DFT results

The neutral Pt vacancy (VPt) in trigonal SnPtSSe3 (P3m1) (24-atom cell) was studied in r2SCAN (remark: doubtful), where its density of electronic states g(E) within roughly 0.4 eV on either side of the Fermi level equals 0.300 states/eV per atom.
The neutral Si vacancy (VSi) (next to 1 Ge, 1 Si and 4 Ti) in monoclinic HfTiSi3Ge (Cm) (24-atom cell) was studied in r2SCAN, where its density of electronic states g(E) within roughly 0.4 eV on either side of the Fermi level equals 0.287 states/eV per atom.